{"compound": "sphalerite-type CdTe", "system": "point defect Ag_Cd, charge -1, atom: Te with 1 Ag at 2.79 Å and 3 Cd at 2.80 Å, 2.8 Å from the defect", "method": "DFT-r2SCAN", "ground-state q_Bader(Te) [e]": -0.54, "Δq_Bader(Te) relative to the pristine bulk [e]": 0.06}